DFT results

r2SCAN+rVV10 run on HgPb₄ [#166] finished: ΔHf = 0.01 eV/atom
r²SCAN run on Sc₂Pt₂Sn [#127] finished: ΔHf = -1.16 eV/atom
r²SCAN run on Pr₂CdSi₂ [#127] finished: ΔHf = -0.70 eV/atom
r²SCAN run on DyHfN₂ [#166] finished: ΔHf = -2.01 eV/atom
r²SCAN run on Hf₅PdSb₃ [#193] finished: ΔHf = -0.61 eV/atom
r2SCANh run on Ag4Ir3V(SO4)8 [P-1] finished: ΔHf = -1.25 eV/atom
r²SCAN run on Ni₈Al [#139] finished: ΔHf = -0.17 eV/atom
r²SCAN run on Y₂AgSe [#194] finished: ΔHf = -1.07 eV/atom
r²SCAN run on U₃Ni₃Sb₄ [#220] finished: ΔHf = -0.65 eV/atom
r²SCAN run on Gd₂AgAl₃ [#25] finished: ΔHf = -0.47 eV/atom
r2SCANh run on Y₁₆AgZn₇S₃₂ [#215] finished: ΔHf = -1.94 eV/atom
r²SCAN run on Ti₁₆Ge₄CN₇ [#6], spin-unpolarized finished: ΔHf = -1.35 eV/atom
r²SCAN run on Sr₂Mn₃O₈ [#166] finished: ΔHf = -2.40 eV/atom
r²SCAN run on Sc₁₅IrGe₃₂ [#8] finished: ΔHf = -0.52 eV/atom
HSE run on Ba2Nb2O7 [Cmc21] finished: ΔHf = -3.00 eV/atom
HSE run on CaCd₇O₈ [#42] finished: ΔHf = -1.27 eV/atom
r2SCAN+rVV10 run on Cu₂HgSnSe₂S₂ [#5] finished: ΔHf = -0.35 eV/atom
r2SCAN+rVV10 run on CaMgBi [#129] finished: ΔHf = -0.58 eV/atom
r²SCAN run on Ba₃Al₂Si₃ [#63] finished: ΔHf = -0.43 eV/atom
r2SCAN+rVV10 run on Sn₃SbSe₆ [#11] finished: ΔHf = -0.38 eV/atom
GGA-PBEsol run on Sc₅Ge₄ [#62] finished: ΔHf = -0.91 eV/atom
r²SCAN run on Ni₂Si₃ [#194] finished: ΔHf = -0.39 eV/atom
r²SCAN run on CaSc₈In₂₃ [#123] finished: ΔHf = -0.40 eV/atom
r²SCAN run on Zr₃Mn₈Zn [#156] finished: ΔHf = -0.09 eV/atom